formula, method, remark, result
"film of V3Si(100) [Pm-3n] on TiTe2(0001) [P-3m1], coincidence cell 2", r2SCAN+rVV10, -, W_sep 1.82 J/m^2; smallest cross-interface atomic separation 2.56 Å; ΔΦ (film relative to the substrate) -1.37 eV
film of MoSe2(0001) [P63/mmc] on GaAs(110) [F-43m], r2SCAN+rVV10, -, W_sep 0.264 J/m^2; smallest cross-interface atomic separation 3.52 Å; interface dipole Δ 0.0426 eV
P63/mmc C(0001) on P21/m HfS3(001), r2SCAN+rVV10, this method failed a lab check: work of separation, W_sep 0.318 J/m^2
film of Mg(0001) [P63/mmc] on YPt3(111) [Pm-3m], r2SCAN+rVV10, -, W_sep 2.87 J/m^2; smallest cross-interface atomic separation 2.54 Å; ΔΦ (film relative to the substrate) -0.500 eV
"R32 Ni3S2(10-11) on Fm-3m CaF2(111), fit 2", r2SCAN+rVV10, this method failed a lab check: work of separation, W_sep 0.336 J/m^2
film of PbTe(100) [Fm-3m] on ZnSb2O6(100) [P42/mnm], r2SCAN+rVV10, -, W_sep 0.732 J/m^2; smallest cross-interface atomic separation 2.35 Å; interface dipole Δ -1.50 eV
film of CuRhO2(01-12) [R-3m] on ZnIn2Te4(100) [I-4], r2SCAN+rVV10, -, W_sep 0.633 J/m^2; smallest cross-interface atomic separation 2.28 Å; interface dipole Δ -0.397 eV
film of PtF4(100) [Fdd2] on AlP(110) [F-43m], r2SCAN+rVV10, -, W_sep 3.21 J/m^2; smallest cross-interface atomic separation 1.62 Å; interface dipole Δ 4.32 eV
"film of CoGa(111) [Pm-3m] on La2Si2O7(001) [P21/c], coincidence cell 2", r2SCAN+rVV10, this method failed a lab check: work of separation, W_sep 1.32 J/m^2
double-layer ScOI, r2SCAN+rVV10, -, work of separation W_sep 0.221 J/m^2; tangential interface stiffness (Kt) 7.59 GPa/nm; z_min(upper-layer nuclei) − z_max(lower-layer nuclei) 3.23 Å
film of ZrGe(010) [Pnma] on Bi2Se3(0001) [R-3m], r2SCAN+rVV10, this method failed a lab check: work of separation, W_sep 1.16 J/m^2
film of GeTe(100) [Fm-3m] on PdSe2(001) [Pbca], r2SCAN+rVV10, -, W_sep 0.526 J/m^2; smallest cross-interface atomic separation 2.96 Å; interface dipole Δ -0.533 eV
film of BaSiO3(001) [P212121] on Al4CO4(010) [Cmc21], r2SCAN+rVV10, -, W_sep 0.813 J/m^2; smallest cross-interface atomic separation 1.89 Å; interface dipole Δ -2.69 eV
"film of CdS(10-10) [P63mc] on PbS(100) [Fm-3m], coincidence cell 3", r2SCAN+rVV10, -, W_sep 0.457 J/m^2; smallest cross-interface atomic separation 2.65 Å; interface dipole Δ 0.836 eV
Pm-3n Mo3Ge(110) on Fm-3m Al(110), r2SCAN+rVV10, -, W_sep 4.54 J/m^2; smallest cross-interface atomic separation 2.55 Å; ΔΦ (film relative to the substrate) -0.167 eV
film of Ga(100) [Cmce] on Ta2Ni(110) [I4/mcm], r2SCAN+rVV10, -, W_sep 4.27 J/m^2; smallest cross-interface atomic separation 2.35 Å; ΔΦ (film relative to the substrate) 0.0370 eV